Simulation summary

DFT-r2SCAN run on an interstitial O2 molecule in amorphous In-Ga-Zn oxide (In:Ga:Zn = 1:3:6), charge 0, as a triplet O2 molecule, with O bonded to no metal, and O bonded to no metal (remark: a learned potential made the glass) finished: distance between the two bonded oxygen atoms = 1.227 Å, ω_max of the defect (harmonic, host fixed) = 1427 cm-1, mean QTAIM charge of those O atoms = -0.10 e
DFT-r2SCAN run on interstitial O2 in amorphous In-Zn-O (In:Zn = 5:1), charge -1, as a superoxide ion, with O bonded to In at 2.40 Å, In at 2.47 Å, and O bonded to In at 2.39 Å (remark: a learned potential made the glass) finished: distance between the two bonded oxygen atoms = 1.326 Å, ω_max of the defect (harmonic, host fixed) = 1158 cm-1, mean QTAIM charge of those O atoms = -0.43 e